amorphous HfO2 with 6.7 OH per nm², reaction O-H* + HfCl4 → O-HfCl3* + HCl at a full inhibitor layer of aniline (bound by aniline + OH* → C6H6N* + H2O; 4.2 per nm²), 1.19 nm² cell, gas at 10 Pa
functional: transition-state theory on HSE06-D3(BJ)//r2SCAN+rVV10
remark: not checked against measurements; one patch of a glass that a learned potential made; with estimated vibrations
Arrhenius activation energy of the reaction from the adsorbed state (250 °C): 1.19 eV
log10 of the rate constant of the reaction from the adsorbed state in s⁻¹ (250 °C): 1.6
log10 of the reverse rate constant in s⁻¹ (250 °C): -1.8
Arrhenius activation energy of desorption of the gaseous product (250 °C): 0.20 eV
log10 of the rate constant of desorption of the gaseous product in s⁻¹ (250 °C): 12.3
log10 of the reaction probability per collision (250 °C): -10.6